Simulation summary

Compound & Space group & Functional & Remark & Result \\
\hline
Ga1 Ge1 H1 Sr1 & P3m1 & r²SCAN & - & electron occupation of the 4s subshell per gallium atom 1.1; occupied Ga 4s band centre relative to the VBM -7.34 eV; electron occupation of the 4p subshell per gallium atom 2.2; occupied Ga 4p band centre relative to the VBM -3.85 eV; electron occupation of the 4s subshell per germanium atom 1.3; occupied Ge 4s band centre relative to the VBM -8.37 eV \\
In4 Mg2 Sr1 Zn1 & R-3m & r²SCAN & - & resistivity–mean free path product along the worst axis 31.6 ×10⁻¹⁶ Ω m² \\
Ba2 Ca1 Cr2 Cu1 F14 & C2/c & r2SCAN+U & - & formation energy relative to the convex hull 0.0 meV per atom; density 4.60 g/cm³ \\
Li2NiO2 & P-3m1 & r2SCAN+U & - & formation energy relative to the convex hull 0.0 meV per atom; density 4.18 g/cm³ \\
Au8 Ga2 Sc1 & P-1 & r²SCAN & - & resistivity–mean free path product along the worst axis 26.3 ×10⁻¹⁶ Ω m² \\
Bi1 Br6 Ca1 Na1 & P-31c & r2SCAN+rVV10 & - & average QTAIM atomic volume of Na 10.0 Å3; average QTAIM atomic volume of Ca 13.6 Å3; average QTAIM atomic volume of Bi 21.8 Å3; average QTAIM atomic volume of Br 40.8 Å3 \\
Ca5 Pt2 Sn5 & C2/m & r²SCAN & - & electron occupation of the 5d subshell per platinum atom 9.2; Pt 5d-band center vs. E_F (occupied states) -3.05 eV; electron occupation of the 5s subshell per tin atom 1.6; Sn 5s-band center vs. E_F (occupied states) -7.17 eV; electron occupation of the 5p subshell per tin atom 3.4; Sn 5p-band center vs. E_F (occupied states) -2.12 eV \\
S8 Zr5 & C2/m & r²SCAN & - & electron occupation of the 4d subshell per zirconium atom 2.8; electron occupation of the 3p subshell per sulfur atom 4.6; S 3p-band center vs. E_F (occupied states) -4.24 eV \\
SrMn(PO4)2 & C2/m & r2SCAN+U & - & principal component of the electric field gradient at the strontium site -7.90 ×10²¹ V/m²; EFG asymmetry parameter η at the Sr site 0.22; Sr quadrupolar coupling constant C_Q (absolute value) 58.2 MHz; position of the highest-frequency peak in the strontium NQR spectrum 9.67 MHz; principal component of the electric field gradient at the manganese site -3.20 ×10²¹ V/m²; EFG asymmetry parameter η at the Mn site 0.14 \\
Hf2 Ir1 Rh1 & Cmcm & r²SCAN & - & shortest Hf–Ir distance 2.68 Å; shortest Hf–Rh distance 2.73 Å \\
C11H9N3O4 & P21/m & r2SCAN+rVV10 & - & electron effective mass m_n* (density of states) 9.1 m_0; effective density of states for electrons at T = 300 K 6.8e+20 per cm³; energy separation to the next conduction band 0.00 eV; m_h* 4.0 m_0; hole density-of-states effective mass 7.1 m_0; 300 K effective density of valence-band states N_V 4.7e+20 per cm³ \\
Al11 Mn4 & P-1 & r²SCAN & - & elastic modulus c11 210 GPa; elastic modulus c12 18.5 GPa; elastic modulus c13 46.1 GPa; elastic modulus c22 225 GPa; elastic modulus c23 38.7 GPa; elastic modulus c33 194 GPa \\
Ba2NdSbO6 & Fm-3m & r²SCAN & 4f levels left out & formation energy relative to the convex hull 5 meV per atom; density 6.65 g/cm³; SOC-corrected formation energy -2.844 eV per atom \\
As1 Lu4 S3 & I4/mmm & r²SCAN & - & bare conduction-electron plasma energy E_p 6.12 eV; minimum Drude plasma frequency over polarization directions 5.79 eV; first (lowest) plasmon energy 2.35 eV; transparency bandwidth above the plasmon resonance 0.00 eV; plasmonic FOM (−Re ε/Im ε) at 633 nm 2.4; absorptance averaged over the solar spectrum in the opaque limit 33 % \\
Rb3Cr(OH)6 & R-3c & r2SCAN+U shifted to the HSE06 gap & - & refractive index in the long-wavelength limit 1.60; optical dielectric constant 2.57; RI at 589 nm 1.62; optical birefringence (λ → ∞) 0.042; optical anisotropy Δn (589 nm) 0.045; ν_d 47 \\
Mg5InSn4 & P4/mmm & r²SCAN & - & optical absorption per unit volume of a small spherical particle in water between 400 and 700 nm 12 μm²/μm³; optical absorption per unit volume of a small spherical particle in water between 700 and 1350 nm 0.36 μm²/μm³ \\